Simulation summary

r2SCAN predicts that YPdPb (P-62m) has a density of states at the Fermi level with spin-orbit coupling of 0.32 per eV per atom.
HSE06 predicts that rhombohedral Lu₂GeI₂ (R3̄m) has a calculated direct gap Eg^dir of 1.13 eV, a calculated band gap including spin-orbit coupling of 0.42 eV and a calculated lowest direct bandgap including spin-orbit interaction of 1.11 eV.
r2SCAN gives tetragonal LaGaSi (I4₁md) a real dielectric function ε1(633 nm) of 0.00 and an imaginary part of the relative permittivity at 633 nm of 16.
r2SCAN gives orthorhombic Y₂ZnSe (Cmcm) a heat of formation of -1.2 eV/atom.
r2SCAN+rVV10 gives rhombohedral Rb₄NaPa₃Se₈ (R3̄m) a mean Bader basin volume V_Bader of Rb of 28.6 Å3, a mean Bader basin volume V_Bader of Na of 9.6 Å3, a mean Bader basin volume V_Bader of Pa of 22.4 Å3 and a mean Bader basin volume V_Bader of Se of 39.0 Å3.
r2SCAN+rVV10 gives C4H6BF4LiO2 (P212121) an electron band mass of 13.00 m₀.
r2SCAN+rVV10 gives trigonal Fr₃HI₂ (P3̄m1) an occupation n_1s per H atom of 1.6, an occupied H 1s band centre relative to the VBM of -0.09 eV, an occupation n_5p per I atom of 5.7 and an occupied I 5p band centre relative to the VBM of -1.59 eV.
r2SCAN shifted to the HSE06 gap predicts that triclinic Er₂Te₄SO₁₄ (P1̄) has a n∞ of 1.97, a high-frequency dielectric constant of 3.87, a refractive index at 589 nm of 2.01, a long-wavelength birefringence of 0.106, a double refraction for 589 nm light of 0.117 and a constringence of 32.
r2SCAN+rVV10 gives orthorhombic LaY₂Se₄ (Cmcm) a distance between the nearest yttrium and selenium atoms of 2.79 Å and a distance between the nearest lanthanum and selenium atoms of 3.00 Å.
r2SCAN shifted to the HSE06 gap predicts that monoclinic CuMgP₂O₇ (P2₁/c) has a n∞ of 1.67, a high-frequency dielectric constant of 2.78, a refractive index at 589 nm of 1.69, a long-wavelength birefringence of 0.100, a double refraction for 589 nm light of 0.116 and a constringence of 45.
r2SCAN+rVV10 predicts that triclinic C₁₀H₈CoN₈O₂ (P1̄) has a heat of formation of 0.0 eV/atom.
r2SCAN gives orthorhombic MnPt₆Cu₅ (Cmmm) a heat of formation of -0.3 eV/atom.
r2SCAN shifted to the HSE06 gap predicts that orthorhombic NaP (sodium monophosphide) (P2₁2₁2₁) has a calculated absorption onset relative to the band gap of 0.05 eV, a threshold energy for direct absorption of 10 per micrometer of 2.27 eV, a direct absorption coefficient at 589 nm of 5.2 per μm and a η_max of an ideal 0.5 μm thick solar cell (direct transitions only) of 28.6 %.
GW (G0W0@r2SCAN) predicts that thiospinel CoRh2S4 (Fd-3m) has a calculated E_gap of 0.6 eV.
r2SCAN+U gives orthorhombic Ra₂CrF₆ (Cmce) a density-of-states mass of conduction electrons of 6.4 m₀, an effective density of states in the conduction band at 300 K of 4e+20 per cm³, a separation between the lowest conduction band and the next one of the same spin of 0.00 eV, a spin splitting between the conduction band edges of 0.15 eV, a hole effective mass mh* of 8.4 m₀ and a hole density-of-states effective mass of 8.2 m₀.
r2SCAN+U+rVV10 gives trigonal Li₂MnBr₆ (P3̄1m) a density-of-states mass of conduction electrons of 4.6 m₀, an effective density of states in the conduction band at 300 K of 2.5e+20 per cm³, a separation between the lowest conduction band and the next one of the same spin of 0.00 eV, a spin splitting between the conduction band edges of 2.25 eV, a hole effective mass mh* of 1.9 m₀ and a hole density-of-states effective mass of 2.9 m₀.